Calculated properties

Ta(110) in contact with Mg-ended KMgF3(001) | r2SCAN+rVV10 with HSE06 band edges | electron barrier: 3.37 eV
diamond(111) contacted by YGa2 | r2SCAN with HSE06 band edges (remark: this method failed its lab check) | electron barrier: 3.68 eV | hole barrier: 1.62 eV
P63/mmc Re(0001) on R3m GeTe(11-20) | r2SCAN+rVV10 with HSE06 band edges (remark: this method failed a lab check: a barrier's change between two metals on one substrate) | electron barrier: 0.38 eV
PtTe/1L WSi2N4 contact | r2SCAN+rVV10 with HSE06 band edges (remark: this method failed a lab check: a barrier's change between two contacts, against spectra) | electron barrier: 1.719 eV | hole barrier: 0.975 eV
rhombohedral LiPb(11-20) deposited on rhombohedral InSe(0001) | r2SCAN+rVV10 with HSE06 band edges (remark: this method failed a lab check: a barrier's change between two metals on one substrate) | electron barrier: -0.33 eV | hole barrier: 1.46 eV
MoSi2(110)/Si(001) interface with Sb substituted for Si, 1.12 x 10^14 cm^-2 | HSE (remark: an idealized interface; the same calculation in r2SCAN failed its lab check) | electron barrier: 0.72 eV | hole barrier: 0.43 eV
Im-3m Nb(110) on R3c ZnSnO3(11-20) | r2SCAN+rVV10 with HSE06 band edges (remark: this method failed a lab check: a barrier's change between two metals on one substrate) | electron barrier: -0.32 eV | hole barrier: 3.46 eV
B in place of Si at the interface of IrSi(001) on Si(111), 1.3×10¹⁴ per cm² | r²SCAN (remark: another sort of site lies lower; the Fermi level reaches a band edge; an idealized interface; this method failed its lab check) | electron barrier: 0.78 eV | hole barrier: 0.00 eV
fcc Pt(111) deposited on hexagonal ZnS(0001)A [4H polytype] | r2SCAN+rVV10 with HSE06 band edges (remark: this method failed a lab check: a barrier's change between two metals on one substrate) | electron barrier: 2.30 eV | hole barrier: 1.14 eV; vs experiment: Pt on ZnS: Schottky barrier for electrons 1.84 eV (300 K)
In2AsP(110) contacted by Na | r2SCAN with HSE06 band edges (remark: this method failed a lab check: a barrier's change between two contacts on one III–V crystal; this method failed a lab check: a barrier's change between two nitrides or other such compounds on Si or Ge) | electron barrier: -0.27 eV | hole barrier: 1.02 eV
monolayer arsenene on Cu(110) | r2SCAN+rVV10 with HSE06 band edges (remark: this method failed a lab check: a barrier's change between two contacts, against spectra) | electron barrier: 0.591 eV | hole barrier: 1.514 eV
ZnS(110) contacted by Y3Si5 | r2SCAN with HSE06 band edges (remark: this method failed a lab check: a barrier's change between two contacts on one III–V crystal; this method failed a lab check: a barrier's change between two nitrides or other such compounds on Si or Ge) | electron barrier: 1.15 eV | hole barrier: 2.21 eV
4H-SiC(000-1) contacted by Pt3Zn | r2SCAN with HSE06 band edges (remark: this method failed its lab check) | electron barrier: 1.02 eV | hole barrier: 2.11 eV
cubic HoTe(100) deposited on trigonal Ho2O2Se(01-11) | r2SCAN+rVV10 with HSE06 band edges (remark: this method failed a lab check: a barrier's change between two metals on one substrate; 4f levels left out) | electron barrier: 0.87 eV | hole barrier: 2.09 eV
ZnTe(001) contacted by VPd2 | r2SCAN with HSE06 band edges (remark: this method failed its lab check) | electron barrier: 1.14 eV | hole barrier: 0.82 eV
TiAl3 on ZnO(10-10) | r2SCAN with HSE06 band edges (remark: this method failed its lab check) | electron barrier: -0.08 eV | hole barrier: 2.58 eV
B2 TbMg(100) deposited on rhombohedral CuRhO2(01-12) | r2SCAN+rVV10 with HSE06 band edges (remark: this method failed a lab check: a barrier's change between two metals on one substrate; 4f levels left out) | electron barrier: 0.83 eV | hole barrier: 1.46 eV
hexagonal Ru(10-10) deposited on loellingite FeAs2(010) | r2SCAN+rVV10 with HSE06 band edges (remark: this method failed a lab check: a barrier's change between two metals on one substrate) | electron barrier: 0.38 eV | hole barrier: 0.94 eV
GaN(000-1) contacted by LaGa2 | r2SCAN with HSE06 band edges (remark: this method failed its lab check) | electron barrier: 0.92 eV | hole barrier: 2.23 eV
AlN(0001) contacted by ZrNi2Si2 | r2SCAN with HSE06 band edges (remark: this method failed its lab check) | electron barrier: 2.47 eV | hole barrier: 3.14 eV
hexagonal YCu5(0001) deposited on cubic GeTe(111) | r2SCAN+rVV10 with HSE06 band edges (remark: this method failed a lab check: a barrier's change between two metals on one substrate) | electron barrier: 0.12 eV | hole barrier: 0.16 eV
type-A NiSi2 contact on Si(111), NiSi2(111)∥Si(111), with As dopant atoms on interfacial Si sites, 1.95 x 10^14 cm^-2 | HSE (remark: an idealized interface; the same calculation in r2SCAN failed its lab check) | electron barrier: 0.05 eV | hole barrier: 1.10 eV
Ni2Si on BAs(001) | r2SCAN with HSE06 band edges (remark: this method failed a lab check: a barrier's change between two contacts on one III–V crystal; this method failed a lab check: a barrier's change between two nitrides or other such compounds on Si or Ge) | electron barrier: 1.31 eV | hole barrier: 0.46 eV
cubic ZrRu(100) deposited on rhombohedral CrBr3(0001) | r2SCAN+rVV10 with HSE06 band edges (remark: this method failed a lab check: a barrier's change between two metals on one substrate) | electron barrier: 0.98 eV | hole barrier: 2.02 eV